First-principles data

crystal, space group, theory, ΔE_f [eV/atom]
AsSiTa, P3_212, PET-OMat-S (machine-learned potential), -0.22